ScHfIrRh in F-43m, Ag substituting for Rh, 1 in 8
functional: r2SCAN+rVV10
average DOS within approximately ±0.4 eV of the Fermi level: 0.569 states/eV per atom

TiVMn2S8 in P-1
functional: r2SCAN
magnetization M: 0.6 μ_B/atom